Task: estimate the PBEsol result for randomly placed Al vacancies in CoAl (Pm-3m) (6.1 per 100 lattice sites, or 12% of the Al sites, begun with parallel moments) (remark: not fully relaxed).
Answer: shortest distance from Al to the nearest Al 2.68 Å, shortest distance from Al to the nearest Co 2.32 Å and shortest distance from Co to the nearest Co 2.17 Å